ZnBa$_2$PAs (No. 11) was studied in GGA-PBEsol, where its aggregate shear-wave velocity V$_S$ equals 1.641 km s⁻¹ and its elastic Debye temperature θ$_D$ equals 175.3 K. Within PBEsol+D3, Hg$_3$CdMgS$_5$ (No. 160) (remark: doubtful: the gap is so narrow that the bands may be inverted) is found to have a directionally averaged hole effective mass (harmonic mean) of 0.133 m0. Au substituting for Cd (site 1 of 4) in Cd2Zn2S3Se (R3m) (1 in 12) was studied in r²SCAN (remark: doubtful: the moment doesn't fit the electron count, so bands are partly filled on this k-mesh), where its total magnetic moment per cell equals 0.555 μ_B and its largest local spin magnetic moment μ$_{spin}$ equals 0.109 μ_B. Mo$_2$NbTa$_3$ (No. 123) was studied in HSE06, where its near-Fermi-level density of states (DOS, window half-width ≈ 0.4 eV) equals 0.835 states/eV per atom. Within GAM, the AuYSrSe$_3$(010) surface (No. 11) (d$_{slab}$ = 6.1 Å) is found to have an ionization potential of 4.40 eV. Within HSE06, a freestanding sheet of SnGeTe$_3$ (No. 162) (thickness of 3 layers) is found to have a WF of 4.99 eV. The (010) surface of La3PSe2 (C2/m) (12.7 Å film) was studied in r²SCAN+SOC, where its WF equals 2.46 eV. Within HSE06, PtTa$_4$ (No. 2) is found to have a near-Fermi-level density of states (DOS, window half-width ≈ 0.4 eV) of 0.585 states/eV per atom.